First-principles data

[BEEF-vdW] PtNi4CuAl4 (Amm2): DOS near EF (about ±0.2 eV) = 0.513 states/eV per atom
[PBEsol] RbO8(1 0 0) (C2/m, No. 12), 7.0 Å slab: DOS near EF (about ±0.2 eV) = 0.430 states/eV per atom
[r2SCAN] YNi2Ga, (11-20) film, about 12 Å thick (on the ordered crystal's own axes): DOS near EF (about ±0.2 eV) = 0.680 states/eV per atom
[PBEsol] Pt4Au, (101) film, about 10 Å thick ({531} on the underlying cubic axes): DOS near EF (about ±0.2 eV) = 1.595 states/eV per atom
[r2SCAN] Au2Sb(11-20) (P63/mmc, No. 194), 4.2 Å slab (remark: doubtful): DOS near EF (about ±0.2 eV) = 0.560 states/eV per atom
[r2SCAN] ordered Hf0.8Zr0.2C (I4/mmm, No. 139): DOS near EF (about ±0.2 eV) = 0.116 states/eV per atom
[N12] Hf5Te4 (I4/m), (110) surface, 7.5 Å film: DOS near EF (about ±0.2 eV) = 0.407 states/eV per atom
[r2SCAN] Y4CTe2(0 0 1) (C2/m, No. 12), 14.6 Å slab: DOS near EF (about ±0.2 eV) = 0.581 states/eV per atom
[r2SCAN+rVV10] Ti2Rh3 (I4/mmm): DOS near EF (about ±0.2 eV) = 0.686 states/eV per atom
[r2SCAN] OsLaGe3(1 0 0) (I4mm, No. 107), 17.7 Å slab: DOS near EF (about ±0.2 eV) = 0.394 states/eV per atom
[r2SCAN+SOC] Pd5Te (Cmmm, No. 65): DOS near EF (about ±0.2 eV) = 0.656 states/eV per atom
[r2SCAN] In8Ag3Au(1 1 1) (Pm-3m, No. 221), 11.4 Å slab (remark: doubtful): DOS near EF (about ±0.2 eV) = 0.279 states/eV per atom
[r2SCAN] PbYbLi(11-20) (P-6m2, No. 187), 7.3 Å slab (remark: doubtful): DOS near EF (about ±0.2 eV) = 4.180 states/eV per atom
[PBEsol] CoIrMo2(1 1 0) (P4/mmm, No. 123), 5.7 Å slab: DOS near EF (about ±0.2 eV) = 1.213 states/eV per atom
[r2SCAN+rVV10] CrNb4N5(0 0 1) (I4/m, No. 87), 8.6 Å slab: DOS near EF (about ±0.2 eV) = 0.326 states/eV per atom, spin polarization near the Fermi level = 3.89 %, highest spin moment of any atom = 3.172 μ_B
[LDA] CuAuSrGe2 (I-4m2, No. 119): DOS near EF (about ±0.2 eV) = 0.317 states/eV per atom